## MnCaF6 [R-3], +0.5% biaxial strain in the (0001) plane
DFT (r2SCAN) results
remark: doubtful: it relaxed to a cell whose proportions differ from the given one's by over 8%
magnetic moment: 0.38 μB/atom

## Fe2Pb2OS2F2 [I4/mmm]
PBEsol+SOC results
magnetic moment: 0.86 μB/atom

## NiYLiSi [F-43m], on the lattice of LiYPdSi
DFT (PBEsol) results
magnetic moment: 0.00 μB/atom

## AlCo7 [Fm-3m]
DFT-LDA results
magnetic moment: 1.16 μB/atom

## Ni2PdMn [C2/m]
DFT (r2SCAN) results
magnetic moment: 1.37 μB/atom

## GaCuMn [P63/mmc]
DFT (r2SCAN) results
magnetic moment: 1.20 μB/atom

## GaMoO4 [I41md]
DFT-LDA results
magnetic moment: 0.04 μB/atom

## SnMnIn [P4/nmm]
PBEsol+SOC results
magnetic moment: 1.09 μB/atom

## SnCoCl5F [P1], at 1 GPa
PBEsol+U results
magnetic moment: 0.38 μB/atom

## anti-ThCr2Si2-type BiGd2O2
LDA (VWN) results
magnetic moment: 2.79 μB/atom

## 2H-VTe2
SCAN results
magnetic moment: 0.34 μB/atom

## Ni3In [P63/mmc], -1.6% uniaxial strain along [1-100]
WC results
magnetic moment: 0.13 μB/atom

## MnLaSbO6 [P312], -1% biaxial strain in the (10-10) plane
mTASK results
magnetic moment: 0.33 μB/atom

## SnRh2Cr [I4/mmm], +2% uniaxial strain along [110], other dimensions held
rev-vdW-DF2+SOC results
magnetic moment: 0.00 μB/atom

## PdCoMn4V6 [I4/mmm]
DFT (r2SCAN) results
remark: doubtful
magnetic moment: 0.07 μB/atom

## Fe6SnGe [P4/mmm], on the lattice of Fe6AlGe
DFT (PBEsol) results
magnetic moment: 1.55 μB/atom